Computed values

With r2SCAN+U, we obtain for LaCrO4 in P21/c (at 300 K) a volumetric heat capacity at constant volume of 2.31 MJ/(m³ K).

Calculations on Ti3Ni4Bi2Sb2 in I-42m (at 300 K) with r2SCAN meta-GGA yield a 100 × F_cubic/F_harmonic at classical thermal displacements of 15, a 4ph percentage of the scattering rate of heat-carrying modes of 3 and a wave-like tunneling share of κ_L in percent of 1.

Calculations on PtS2 in P63mc with r2SCAN+rVV10 and r2SCAN yield a Fröhlich α (electrons) of 0.057, a stabilisation energy of the electron polaron of 2.3 meV, an electron polaron effective mass of 0.33 m0, a Fröhlich electron-phonon coupling parameter for holes of 0.195, a binding energy of the hole polaron of 7.9 meV and a m* (hole polaron) of 2.2 m0.

Calculations on P2Se2O9 in Cc with r2SCAN meta-GGA (remark: signs depend on the cell's orientation) yield an optical-phonon contribution to the Pockels tensor element r51 of -8.99 pm/V, an optical-phonon contribution to the Pockels tensor element r11 of -5.70 pm/V, an optical-phonon contribution to the Pockels tensor element r33 of 3.40 pm/V, an optical-phonon contribution to the Pockels tensor element r31 of -3.53 pm/V, an optical-phonon contribution to the Pockels tensor element r13 of 3.56 pm/V and an optical-phonon contribution to the Pockels tensor element r62 of -2.51 pm/V.

With r2SCAN meta-GGA, we obtain for Sc4GeTe3 in Cmmm a superconducting critical temperature T_c at μ* = 0.10 of 0.00 K and a superconducting critical temperature T_c at μ* = 0.16 of 0.00 K.

With HSE06 with spin–orbit coupling, we obtain for electrons in SnCaTeO6 in P312 a Seebeck coefficient at room temperature and a carrier concentration of 1e+18 cm⁻³ of -383 uV/K, a Seebeck coefficient at room temperature and a carrier concentration of 1e+19 cm⁻³ of -194 uV/K and a Seebeck coefficient at room temperature and a carrier concentration of 1e+20 cm⁻³ of -60 uV/K.

With r2SCAN meta-GGA, we obtain for CdCu2SiSe4 in I-42m (remark: signs depend on the cell's orientation) an optical-phonon contribution to the Pockels tensor element r41 of 0.53 pm/V and an optical-phonon contribution to the Pockels tensor element r63 of 0.29 pm/V.

With r2SCAN+rVV10, we obtain for CuInTe2 in Pmn21 a mean force-constant self-term for Cu of 66 N/m, a mean force-constant self-term for In of 107 N/m and a mean force-constant self-term for Te of 115 N/m.

With r2SCAN meta-GGA, we obtain for AlCa3P3 in Pnma (remark: without LO-TO splitting) a maximum zone-center phonon frequency (no LO-TO splitting) of 408 cm^-1.

Calculations on CrZn3N4 in Pmn21 with r2SCAN meta-GGA yield an ion-clamped dielectric constant of 8.75, an ionic dielectric constant ε_ion of 8.25, an optical refractive index of 2.96, a linear birefringence of 0.124, a reflectivity below the band gap of 0.245 and an α_el of 15.5 Å³ per formula unit.

With r2SCAN meta-GGA, we obtain for SnMnLi2S4 in Pc a shortest Sn–S distance of 2.40 Å, a shortest Mn–S distance of 2.41 Å and a shortest Li–S distance of 2.43 Å.

With HSE06 with spin–orbit coupling, we obtain for electrons in TiSe3 in P21/m a peak τ-scaled power factor σS²/τ at room temperature of 26 ×10¹⁰ W/(m K² s), a peak τ-scaled power factor σS²/τ at 600 K of 80 ×10¹⁰ W/(m K² s) and a peak τ-scaled power factor σS²/τ at 900 K of 140 ×10¹⁰ W/(m K² s).

With r2SCAN meta-GGA, we obtain for Mg2CaF6 in C2/m (at 600 K) a 50% thermal conductivity accumulation frequency at 100 nm grain size of 93 cm^-1 and a 90% thermal conductivity accumulation frequency at 100 nm grain size of 355 cm^-1.

With r2SCAN+U, we obtain for V3InO8 in P1 (remark: without LO-TO splitting) a maximum zone-center phonon frequency (no LO-TO splitting) of 952 cm^-1.

With r2SCAN with spin–orbit coupling, we obtain for electrons in TaAlO4 in C2/m a Seebeck coefficient at 600 K and a carrier concentration of 1e+18 cm⁻³ of -702 uV/K, a Seebeck coefficient at 600 K and a carrier concentration of 1e+19 cm⁻³ of -503 uV/K, a Seebeck coefficient at 600 K and a carrier concentration of 1e+20 cm⁻³ of -306 uV/K and a Seebeck coefficient at 600 K and a carrier concentration of 1e+21 cm⁻³ of -121 uV/K.

Calculations on langasite TaFe3Ba3Si2O14 with r2SCAN+U yield an E_above_hull of 0.0 meV atom⁻¹, a theoretical density of 5.16 g/cm³ and a formation energy with SOC of -2.819 eV/atom.